Simulation summary

Within DFT (r2SCAN), the (100) surface plane of Al6Cd4O12Te in I-43m, No. 217 (half a layer of Al termination above 2 Cd) is found to have a surface energy per unit area of 1.64 J/m².
Within DFT (r2SCAN), the (001) surface of CaPtCuSi2 in I-4m2 (ending in half a plane of Ca over Si) is found to have a surface energy per unit area of 1.47 J/m².
Within DFT (r2SCAN), the (011) surface plane of Pd3Na2O4 in Immm, No. 71 (Pd termination above O) is found to have a surface energy per unit area of 1.17 J/m².
Within r2SCAN+rVV10, the (131) surface plane of La6As5Te in C2/m, No. 12 (La6As5Te termination above La) is found to have a surface energy per unit area of 0.75 J/m².
Within r2SCAN+rVV10, the (001) surface plane of Pb9O4Br10 in P4/n, No. 85 (Br (out of 5 Br) termination above half a layer of Br, 4 Br (out of 5 Br) and 4 Pb) is found to have a surface energy per unit area of 0.35 J/m².
Within DFT (r2SCAN), the (001) surface plane of Fe2HoGe2 in I4/mmm, No. 139 (half a layer of Ho termination above Ge) is found to have a surface energy per unit area of 1.64 J/m².
The (10-10) surface plane of Zn2Pt2LaBa in P-3m1, No. 164 (Zn (out of PtZn) termination above Pt (out of PtZn) and BaLa) was studied in DFT (r2SCAN), where its surface energy per unit area equals 0.96 J/m².
The (0001) surface of Zr5Ga3 in P63/mcm (ending in half a plane of Zr over Zr3Ga3) was studied in DFT (r2SCAN), where its surface energy per unit area equals 1.71 J/m².
The (001) surface plane of ScYTe3 in P21/m, No. 11 (Te termination above Y) was studied in r2SCAN+rVV10, where its surface energy per unit area equals 0.72 J/m².
Within DFT (r2SCAN), the (101) surface of ZrCuSiAs-type LaZnAsO in P4/nmm (ending in La over ZnO) is found to have a surface energy per unit area of 0.85 J/m².
Within r2SCAN+rVV10, the (011) surface plane of SrGa2Se4 (strontium selenogallate) in Cccm, No. 66 (2 Se termination above Ga) is found to have a surface energy per unit area of 0.38 J/m².
The (0001) surface plane of Ba3NiTa2O9 (barium nickel tantalate) in P-3m1, No. 164 (half a layer of Ni termination above Ba) was studied in r2SCAN+U, where its surface energy per unit area equals 1.11 J/m².
The (0001) surface of As2Se3 in P-3m1 (ending in Se over As) was studied in r2SCAN+rVV10, where its surface energy per unit area equals 0.17 J/m².
The (111) surface plane of L12 Ni3Fe in Pm-3m, No. 221 (Ni3Fe termination above Ni3Fe) was studied in DFT (r2SCAN), where its surface energy per unit area equals 2.26 J/m².
Within DFT (r2SCAN), the (201) surface plane of Ga2Zr3 in P4/mbm, No. 127 (Ga termination above Zr) is found to have a surface energy per unit area of 1.77 J/m².
Within DFT (r2SCAN), the (010) surface plane of marcasite-type ruthenium ditelluride in Pnnm, No. 58 (Te termination above Ru) is found to have a surface energy per unit area of 1.03 J/m².
The (101) surface plane of Al2Tm3 in P42/mnm, No. 136 (Al termination above Tm) was studied in DFT (r2SCAN), where its surface energy per unit area equals 1.29 J/m².
Within DFT (r2SCAN), the (110) surface plane of Ir3Fe in Pm-3m, No. 221 (half a layer of Ir termination above FeIr) is found to have a surface energy per unit area of 2.66 J/m².
Within DFT (r2SCAN), the (10-10) surface plane of MnNiSe2 in P-3m1, No. 164 (Se termination above NiMn) is found to have a surface energy per unit area of 0.63 J/m².
Within DFT (r2SCAN), the (100) surface plane of Bi4Ge3O12 (bismuth germanate) in I-43d, No. 220 (half a layer of Bi termination above O (out of GeO4), half a layer of O, half a layer of Ge, 2 O, half a layer of O, 2 Bi, GeO3 (out of GeO4), half a layer of Bi and 2 O) is found to have a surface energy per unit area of 0.96 J/m².
Within r2SCAN+rVV10, the (001) surface plane of C16H6O8Zn2 in C2/c, No. 15 (2 H termination above Zn) is found to have a surface energy per unit area of 0.25 J/m².
The (100) surface plane of ScY3O6 in Cmc21, No. 36 (Y termination above 2 O) was studied in DFT (r2SCAN), where its surface energy per unit area equals 1.53 J/m².
Within DFT (r2SCAN), the (110) surface plane of GaV6Si in Pm-3, No. 200 (half a layer of V termination above 2 V and GaSi) is found to have a surface energy per unit area of 2.55 J/m².
The (102) surface of LiCaGaN2 in P21/c (ending in LiGa over N) was studied in DFT (r2SCAN), where its surface energy per unit area equals 0.93 J/m².